At the HSE06 hybrid DFT level, a WRh3(10-11) slab (P63/mmc, no. 194) (9.6 Å slab) shows a work function of 4.6 eV.
At the mBEEF level, a RhPt2Sn4(10-11) slab (R-3m, no. 166) (3.6 Å slab) (remark: doubtful: the k-mesh, or the interpolation on it, may be too coarse) shows a work function of 4.6 eV.
According to r2SCAN meta-GGA, the (100) surface of B3N2As (I-4m2) (8.5 Å film) (remark: doubtful) has a work function of 3.9 eV.
At the optPBE-vdW level, an YTe2(100) slab (P4/nmm, no. 129) (15.3 Å slab) shows a work function of 5.0 eV.
According to DFT-LDA, a film, in (111) orientation, of CoPt3 (about 11 Å thick, with iron in place of the outermost cobalt) has a work function of 5.6 eV.
At the DFT-LDA level, a Sc5RuAl4(110) slab (P4/mmm, no. 123) (7.0 Å slab) shows a work function of 3.7 eV.
At the r2SCAN+SOC level, a V4AuSiC2(11-20) slab (P-6m2, no. 187) (5.8 Å slab) shows a work function of 4.1 eV.
According to DFT (PBEsol), an Y6AsSb5(010) slab (C2/m, no. 12) (12.8 Å slab) has a work function of 4.1 eV.